IrMn₂Te (#129); r2SCAN meta-GGA; FM stabilisation energy against the most favourable competing order -237 meV per magnetic atom